Calculated properties

crystal  symmetry  system  theory  remark  defect formation enthalpy ΔHf [eV]
Ti₃Ni₄Si₄  C2/m  neutral titanium vacancy (13-fold site), 33-atom cell, chemical potentials of the pure elements  optB88-vdW  doubtful: it includes the strain energy of another functional's geometry  3.36
CaMg₅Se₆  C2/m  neutral magnesium vacancy (site 2 of 3), 36-atom cell, chemical potentials of the pure elements  HSE06  doubtful: it includes the strain energy of another functional's geometry  5.36
Ni₉In₂Sb  P4/mmm  neutral indium-on-nickel antisite defect (site 4 of 4), 48-atom cell, chemical potentials of the pure elements  PBEsol  -  0.79
Sn₂Ge₂SSe₇  Pm  neutral selenium-on-tin antisite defect (next to 1 S and 5 Se), 24-atom cell, chemical potentials of the pure elements  rVV10  -  1.39